Simulation summary

According to DFT (PBE), the (11-20) facet of Cu1 S2 Zn1 (P3m1) (thickness t = 7.5 Å) has a density of states within about 0.2 eV of the Fermi level of 0.479 states/eV per atom.

At the DFT (PBE) level, Mn1 Ni1 Te2 (P-3m1) shows a density of states within about 0.2 eV of the Fermi level of 0.532 states/eV per atom, a mean Fermi velocity of 4.511 10⁵ m/s, a spin polarisation near the Fermi level of 28.37 % and a largest spin moment on one atom of 3.605 μB.

At the rVV10 level, a two-dimensional crystal of tetragonal FeS (3-layer-thick film) (remark: doubtful) shows a density of states within about 0.2 eV of the Fermi level of 0.532 states/eV per atom.

According to rev-vdW-DF2, the (11-20) facet of N1 Re3 (P-6m2) (thickness t = 8.4 Å) has a density of states within about 0.2 eV of the Fermi level of 0.645 states/eV per atom.

According to DFT (LDA), the (100) surface of CaMoS2Cl (I-4m2) (3.8 Å film) has a density of states within about 0.2 eV of the Fermi level of 0.880 states/eV per atom.

According to DFT (PBEsol), C1 Si9 (R3m) has a density of states within about 0.2 eV of the Fermi level of 0.071 states/eV per atom.

At the DFT (PBEsol) level, a (010) slab of Pt3 Sc2 Si2 (~13 Å thick) shows a density of states within about 0.2 eV of the Fermi level of 0.412 states/eV per atom.

At the WC level, MoSi2-type Zr2Pd (I4/mmm) (remark: doubtful: the run may have ended in a false, metastable or unconverged electronic or spin state) shows a density of states within about 0.2 eV of the Fermi level of 1.659 states/eV per atom and a mean Fermi velocity of 2.355 10⁵ m/s.

According to DFT (LDA), the (100) facet of As2 Ba1 Co1 Ni1 (I-4m2) (thickness t = 5.9 Å) has a density of states within about 0.2 eV of the Fermi level of 0.618 states/eV per atom.

At the r²SCAN+rVV10 level, rock-salt YBi (Fm-3m) shows a density of states within about 0.2 eV of the Fermi level of 0.119 states/eV per atom.

At the DFT (PBEsol) level, the (311) facet of bcc Sr (thickness t = 9.4 Å) shows a density of states within about 0.2 eV of the Fermi level of 1.480 states/eV per atom.

At the DFT (PBE) level, the (11-20) facet of Cr1 Si1 (P63/mmc) (thickness t = 6.2 Å) (remark: doubtful) shows a density of states within about 0.2 eV of the Fermi level of 0.910 states/eV per atom.